{"formula": "tetragonal AgZnVO4", "sg": "I-4", "xc": "PBEsol", "elastic constant C33 [GPa]": 85.34, "elastic constant C44 [GPa]": 18.78, "Poisson's ratio (Hill average)": 0.388, "longitudinal speed of sound in a polycrystal [km/s]": 4.302, "transverse speed of sound in a polycrystal [km/s]": 1.840, "elastic Debye temperature [K]": 251.4}